DFT results

DFT (PBE) predicts that La2YLuO6 (space group #156) (uniaxial strain ∥ [0001]: +0.5%) has a cell parameter a of 3.794 Å, a cell length c of 12.12 Å, a D_calc of 7.010 g cm⁻³, an avg. NN distance rNN of 2.317 Å, a minimum first-shell coordination distance d_min of O of 2.185 Å and a distance from O to its farthest first-shell neighbor of 3.132 Å. PBE+D3(BJ) gives TaMo2SnSe3S5 (space group #156) a cell parameter a of 3.319 Å, a cell length c of 24.81 Å, a D_calc of 6.236 g cm⁻³ and an avg. NN distance rNN of 2.503 Å. PBE+D3(BJ) predicts that MoReS3Se (space group #156) has a cell parameter a of 3.133 Å, a cell length c of 12.32 Å, a D_calc of 7.248 g cm⁻³, an avg. NN distance rNN of 2.417 Å, a minimum first-shell coordination distance d_min of Re of 2.363 Å and a distance from Re to its farthest first-shell neighbor of 2.583 Å. DFT (PBEsol) predicts that Na2TaNbO6 (space group #6) has a cell parameter a of 3.949 Å, a unit-cell parameter b of 7.842 Å, a cell length c of 3.960 Å, a D_calc of 5.629 g cm⁻³, an avg. NN distance rNN of 2.036 Å and a ∠(a, c) of the conventional cell of 90.32 degrees.